{"formula": "interstitial H near the interface of amorphous SiO2 on amorphous InGaZnO4 (model 2)", "case": "5.0 Å into the amorphous SiO2 from interface 2, bonded to 1 O at charge +1, bonded to 1 Si at charge -1", "xc": "r2SCAN meta-GGA", "remark": "one site in one model; one charge is only metastable; the same calculation in HSE06 missed its lab check", "transition level above valence band of amorphous InGaZnO4 (+1/0) [eV]": 4.23, "transition level above valence band of amorphous InGaZnO4 (+1/-1) [eV]": 2.64}
{"formula": "an O vacancy with added N near the interface of amorphous Al2O3 on amorphous InGaZnO4", "case": "6.4 Å into the amorphous InGaZnO4 from interface 1", "xc": "HSE06 hybrid DFT", "remark": "one site in one model; the glass itself may hold the carrier; the passivant doesn't stay bonded at the defect; includes a wider rearrangement of the stack; this method missed its lab check", "transition level above valence band of amorphous InGaZnO4 (+4/+3) [eV]": 0.82}